Calculated properties

Compound	Symmetry	Case	Theory	Remark	Result
Mn-Fe-Co compound MnFeCo	#107	+1.12% shear strain between [100] and [001]	MEAM (force field)	-	E_strained − E_unstrained 0.346 meV atom⁻¹; shear stress component 0.847 GPa
wurtzite CSi	-	+1.5% biaxial strain in the (0001) plane	GGA-PBE	-	E_strained − E_unstrained 8.139 meV atom⁻¹; average of the two in-plane principal stresses (tension taken as positive) 8.244 GPa
Ge2N4Si	#122	+2% biaxial strain in the (001) plane, other dimensions held	MACE-MPA-0 (machine-learned potential)	-	E_strained − E_unstrained 11.89 meV atom⁻¹; average of the two in-plane principal stresses (tension taken as positive) 8.254 GPa
AlB3N2P2	#156	+2.4% biaxial strain in the (0001) plane, other dimensions held	r2SCAN+D3(BJ)	doubtful	E_strained − E_unstrained 17.66 meV atom⁻¹
K2O9Si4	#2	-2.4% uniaxial strain along [100]	GGA-PBEsol	-	E_strained − E_unstrained 2.003 meV atom⁻¹; uniaxial tensile stress (negative in compression) -1.410 GPa
Ru2S2SeSn	#7	+2% biaxial strain in the (010) plane, other dimensions held	GGA-PBE	-	E_strained − E_unstrained 11.04 meV atom⁻¹; average of the two in-plane principal stresses (tension taken as positive) 4.783 GPa
Pb2ZrNbO6	P4mm	+1.2% biaxial strain in the (001) plane	SevenNet-l3i5 (machine-learned potential)	-	E_strained − E_unstrained 2.876 meV atom⁻¹; average of the two in-plane principal stresses (tension taken as positive) 2.661 GPa
AlAsGa4PSb3	#8	-1.5% uniaxial strain along [001]	PBE+D4	doubtful: it includes the strain energy of another functional's geometry	E_strained − E_unstrained -0.846 meV atom⁻¹
calcium cadmium oxide (Ca5CdO6)	#8	+0.75% uniaxial strain along [100]	GGA-PBEsol	-	E_strained − E_unstrained 0.333 meV atom⁻¹; uniaxial tensile stress (negative in compression) 0.908 GPa
copper oxide (Cu2O)	#224	+3% uniaxial strain along [110]	GGA-PBE	-	E_strained − E_unstrained 0.765 meV atom⁻¹; uniaxial tensile stress (negative in compression) 0.566 GPa
Cd3S2Se	#10	-2.4% biaxial strain in the (001) plane	PET-MAD-S 1.6 (machine-learned potential)	-	E_strained − E_unstrained 9.988 meV atom⁻¹; average of the two in-plane principal stresses (tension taken as positive) -3.254 GPa
Bi2STe2	-	2D form, +3.6% uniaxial strain along a shortest lattice vector, other dimensions held	GGA-PBE	-	E_strained − E_unstrained 7.210 meV atom⁻¹; in-plane uniaxial stress (+ tensile, − compressive) 2.098 N/m
copper tin oxide (CuSnO2)	#99	-3% uniaxial strain along [100]	PBE+D3(BJ)	doubtful	E_strained − E_unstrained 5.864 meV atom⁻¹
Ba2TiSnO6	P4/mmm	-1.5% biaxial strain in the (110) plane	GGA-PBEsol	-	E_strained − E_unstrained 6.734 meV atom⁻¹; average of the two in-plane principal stresses (tension taken as positive) -5.285 GPa
GeO2Sn	#129	+4.5% biaxial strain in the (001) plane	rev-vdW-DF2	-	E_strained − E_unstrained 33.05 meV atom⁻¹; average of the two in-plane principal stresses (tension taken as positive) 6.979 GPa
Ti3SiO8	Cmmm	+2.4% shear strain between [010] and [100]	RPBE	-	E_strained − E_unstrained 0.995 meV atom⁻¹; shear stress component 1.296 GPa
tetragonal BiClO	-	+1% uniaxial strain along [001]	r2SCAN+D4	-	E_strained − E_unstrained 0.106 meV atom⁻¹; uniaxial tensile stress (negative in compression) 0.374 GPa
Li2In3Sn2Pb	Pmmm	+0.75% biaxial strain in the (001) plane	GGA-PBE	doubtful	E_strained − E_unstrained 0.544 meV atom⁻¹
indium gallium oxide (InGaO3)	#8	+1% uniaxial strain along [010]	GGA-PBE	-	E_strained − E_unstrained 0.610 meV atom⁻¹; uniaxial tensile stress (negative in compression) 1.691 GPa
gold bromide (AuBr)	#138	-4.5% uniaxial strain along [100]	vdW-DF-cx	-	E_strained − E_unstrained 0.862 meV atom⁻¹; uniaxial tensile stress (negative in compression) -0.266 GPa
GeN2OSi	#4	+1% biaxial strain in the (100) plane	DFT-LDA	-	E_strained − E_unstrained 1.743 meV atom⁻¹; average of the two in-plane principal stresses (tension taken as positive) 2.304 GPa
scandium indium nitride (ScIn3N4)	#221	-1.5% biaxial strain in the (001) plane	GGA-PBEsol	-	E_strained − E_unstrained 6.091 meV atom⁻¹; average of the two in-plane principal stresses (tension taken as positive) -5.317 GPa
Pb5S3Te2	#139	+1.5% biaxial strain in the (110) plane	LAK	-	E_strained − E_unstrained 4.423 meV atom⁻¹; average of the two in-plane principal stresses (tension taken as positive) 1.391 GPa
tin silicide (Sn2Si3)	#8	-1% biaxial strain in the (001) plane	PET-OMat-S (machine-learned potential)	-	E_strained − E_unstrained 1.632 meV atom⁻¹; average of the two in-plane principal stresses (tension taken as positive) -1.025 GPa
SnGeO4	P21/c	+0.5% biaxial strain in the (001) plane	rigid-ion Morse (force field)	-	E_strained − E_unstrained 0.769 meV atom⁻¹; average of the two in-plane principal stresses (tension taken as positive) 2.287 GPa
zinc oxide (ZnO)	#136	+3% biaxial strain in the (001) plane, other dimensions held	PET-MAD-S 1.6 (machine-learned potential)	-	E_strained − E_unstrained 17.56 meV atom⁻¹; average of the two in-plane principal stresses (tension taken as positive) 7.237 GPa
wurtzite HgTe	-	+2.4% biaxial strain in the (11-20) plane	Stillinger-Weber (force field)	-	E_strained − E_unstrained 7.395 meV atom⁻¹; average of the two in-plane principal stresses (tension taken as positive) 1.451 GPa
Co6Pd	C2/m	-3% biaxial strain in the (100) plane	GGA-PBEsol	doubtful	E_strained − E_unstrained 20.84 meV atom⁻¹
manganese cobalt tungsten oxide (MnCoW2O8)	#3	-2.25% uniaxial strain along [001]	CHGNet 0.3.0 (machine-learned potential)	-	E_strained − E_unstrained 2.124 meV atom⁻¹; uniaxial tensile stress (negative in compression) -2.559 GPa
gallium aluminum arsenide (Ga5AlAs6)	#21	+1% biaxial strain in the (001) plane	GFN1-xTB (tight binding)	-	E_strained − E_unstrained 1.131 meV atom⁻¹; average of the two in-plane principal stresses (tension taken as positive) 0.767 GPa
cadmium mercury telluride (CdHgTe2)	#160	-1.5% uniaxial strain along [1-100]	Stillinger-Weber (force field)	-	E_strained − E_unstrained 1.126 meV atom⁻¹; uniaxial tensile stress (negative in compression) -0.704 GPa
Mo3CrN4	P-6m2	+1.6% biaxial strain in the (0001) plane	SevenNet-0 (machine-learned potential)	-	E_strained − E_unstrained 7.746 meV atom⁻¹; average of the two in-plane principal stresses (tension taken as positive) 7.176 GPa